AgAu₅Sb₆ (space group #12)
functional: DFT-r2SCAN
width of the photon-energy range with hyperbolic dispersion: 0.00 eV
average interband contribution to Im(ε) in the 800–2500 nm range: 46

SrMgCu10 (space group Pmmm)
functional: DFT-r2SCAN
width of the photon-energy range with hyperbolic dispersion: 0.00 eV
average interband contribution to Im(ε) in the 800–2500 nm range: 40

Y₂Sc (space group #160)
functional: DFT-r2SCAN
width of the photon-energy range with hyperbolic dispersion: 0.00 eV
average interband contribution to Im(ε) in the 800–2500 nm range: 31

Ca₃Mg₄Au₄ (space group #71)
functional: DFT-r2SCAN
width of the photon-energy range with hyperbolic dispersion: 0.00 eV
average interband contribution to Im(ε) in the 800–2500 nm range: 52

MgNi₅P₃ (space group #63)
functional: DFT-r2SCAN
width of the photon-energy range with hyperbolic dispersion: 0.00 eV
average interband contribution to Im(ε) in the 800–2500 nm range: 37

Ag₄Al₇ (space group #12)
functional: DFT-r2SCAN
width of the photon-energy range with hyperbolic dispersion: 0.00 eV
average interband contribution to Im(ε) in the 800–2500 nm range: 78

Mg₆NiRh₅ (space group #71)
functional: DFT-r2SCAN
width of the photon-energy range with hyperbolic dispersion: 0.00 eV
average interband contribution to Im(ε) in the 800–2500 nm range: 17

Y₂HfCo (space group #62)
functional: DFT-r2SCAN
width of the photon-energy range with hyperbolic dispersion: 0.00 eV
average interband contribution to Im(ε) in the 800–2500 nm range: 35

Zr5Mo (space group P4/mmm)
functional: DFT-r2SCAN
width of the photon-energy range with hyperbolic dispersion: 0.00 eV
average interband contribution to Im(ε) in the 800–2500 nm range: 45

Mg₆Au₅Ge (space group #65)
functional: DFT-r2SCAN
width of the photon-energy range with hyperbolic dispersion: 0.00 eV
average interband contribution to Im(ε) in the 800–2500 nm range: 62

Ca₆Pd₅Sn (space group #71)
functional: DFT-r2SCAN
width of the photon-energy range with hyperbolic dispersion: 0.00 eV
average interband contribution to Im(ε) in the 800–2500 nm range: 43

Zr2Ta3Rh (space group P63/mmc)
functional: DFT-r2SCAN
width of the photon-energy range with hyperbolic dispersion: 0.00 eV
average interband contribution to Im(ε) in the 800–2500 nm range: 45

Ba₂Pd₅In₄ (space group #69)
functional: DFT-r2SCAN
width of the photon-energy range with hyperbolic dispersion: 0.00 eV
average interband contribution to Im(ε) in the 800–2500 nm range: 41

Rh₃AgIn₄ (space group #166)
functional: DFT-r2SCAN
width of the photon-energy range with hyperbolic dispersion: 0.00 eV
average interband contribution to Im(ε) in the 800–2500 nm range: 44

Ca₃Au₇Si₄ (space group #44)
functional: DFT-r2SCAN
width of the photon-energy range with hyperbolic dispersion: 0.00 eV
average interband contribution to Im(ε) in the 800–2500 nm range: 30

Sr₂Ca₂Pd₃ (space group #12)
functional: DFT-r2SCAN
width of the photon-energy range with hyperbolic dispersion: 0.00 eV
average interband contribution to Im(ε) in the 800–2500 nm range: 27

ScZn₅ (space group #12)
functional: DFT-r2SCAN
width of the photon-energy range with hyperbolic dispersion: 0.00 eV
average interband contribution to Im(ε) in the 800–2500 nm range: 35

Ca₂AgAu₄Sn₃ (space group #115)
functional: DFT-r2SCAN
width of the photon-energy range with hyperbolic dispersion: 0.00 eV
average interband contribution to Im(ε) in the 800–2500 nm range: 29

Sr₂Mg₁₅In₂ (space group #166)
functional: DFT-r2SCAN
width of the photon-energy range with hyperbolic dispersion: 0.00 eV
average interband contribution to Im(ε) in the 800–2500 nm range: 68

Li₅MgAu₆ (space group #10)
functional: DFT-r2SCAN
width of the photon-energy range with hyperbolic dispersion: 0.00 eV
average interband contribution to Im(ε) in the 800–2500 nm range: 27

Sc₂CoCu (space group #123)
functional: DFT-r2SCAN
width of the photon-energy range with hyperbolic dispersion: 0.00 eV
average interband contribution to Im(ε) in the 800–2500 nm range: 15

CaPd2SnSb (space group P4/nmm)
functional: DFT-r2SCAN
width of the photon-energy range with hyperbolic dispersion: 0.00 eV
average interband contribution to Im(ε) in the 800–2500 nm range: 26

La₃Mg₂Pt₃In (space group #38)
functional: DFT-r2SCAN
width of the photon-energy range with hyperbolic dispersion: 0.00 eV
average interband contribution to Im(ε) in the 800–2500 nm range: 38

Sc₅InGe₂ (space group #140)
functional: DFT-r2SCAN
width of the photon-energy range with hyperbolic dispersion: 0.00 eV
average interband contribution to Im(ε) in the 800–2500 nm range: 33

Y6RuCu5 (space group Cmmm)
functional: DFT-r2SCAN
width of the photon-energy range with hyperbolic dispersion: 0.00 eV
average interband contribution to Im(ε) in the 800–2500 nm range: 25

NiAl₂ (space group #140)
functional: DFT-r2SCAN
width of the photon-energy range with hyperbolic dispersion: 0.00 eV
average interband contribution to Im(ε) in the 800–2500 nm range: 34

CaMg9Ni3 (space group C2/m)
functional: DFT-r2SCAN
width of the photon-energy range with hyperbolic dispersion: 0.00 eV
average interband contribution to Im(ε) in the 800–2500 nm range: 41

LaNiGe (space group #109)
functional: DFT-r2SCAN
width of the photon-energy range with hyperbolic dispersion: 0.00 eV
average interband contribution to Im(ε) in the 800–2500 nm range: 37

Sr₃Ir₂Ga₃ (space group #63)
functional: DFT-r2SCAN
width of the photon-energy range with hyperbolic dispersion: 0.00 eV
average interband contribution to Im(ε) in the 800–2500 nm range: 33

InBi (space group #129)
functional: r²SCAN+rVV10
width of the photon-energy range with hyperbolic dispersion: 0.00 eV
average interband contribution to Im(ε) in the 800–2500 nm range: 41

Sc₂MgPd (space group #123)
functional: DFT-r2SCAN
width of the photon-energy range with hyperbolic dispersion: 0.00 eV
average interband contribution to Im(ε) in the 800–2500 nm range: 28

CoNi₂Ir (space group #10)
functional: DFT-r2SCAN
width of the photon-energy range with hyperbolic dispersion: 0.00 eV
average interband contribution to Im(ε) in the 800–2500 nm range: 56